compound; case; theory; remark; stable charge with the Fermi level at the VBM of amorphous InGaZnO4 [e]; stable charge with the Fermi level at the CBM of amorphous InGaZnO4 [e]
near-interfacial V_O defect with one N atom added, a-Al2O3 on a-InGaZnO4; distance from interface 1 into the amorphous InGaZnO4: 0.2 Å; TASK; "one site in one model; shallow levels aren't counted; includes a wider rearrangement of the stack"; 4; -1
V_O defect in the interface region of a-SiO2 on a-InGaZnO4, interface model 2; d = 0.4 Å from interface 1 into a-SiO2, first shell 2 In / 1 Si; TASK; "one site in one model; shallow levels aren't counted; includes a wider rearrangement of the stack"; 2; 0.00